## monoclinic In₂SSeTe (space group Cm, no. 8), two-dimensional structure, 3-layer-thick film
TASK results
remark: doubtful
work function: 5.01 eV

## B8 BaO, Lu substituting for Ba (Lu_Ba), sublattice concentration 1/18
PBEsol results
remark: doubtful
net spin moment of the cell: 0.207 μB
largest spin moment on one atom: 0.006 μB